crystal	space group	system	functional	computed band gap Eg [eV]
MoO4Sc	No. 13	-	DFT-HSE06	1.65
Sc6Ni24Ge12B	P2/m	no spin	DFT-r2SCAN	0.00